Calculated properties

Calculations on RuRh6Pd (space group P4/mmm) with r²SCAN yield a width of hyperbolic range of 0.00 eV and a mean interband ε2 from 800 to 2500 nm of 105.

Calculations on trigonal F6FeLiMn (space group P321, no. 150) with r²SCAN+U shifted to the HSE06 gap yield an onset of direct absorption at 1 per μm of 3.20 eV, a computed onset above band gap of 0.04 eV, an onset of direct absorption at 10 per μm of 3.28 eV, a direct absorption at 589 nm of 0.00 per μm and an efficiency of an ideal solar cell 0.5 μm thick by direct absorption of 2.3 %.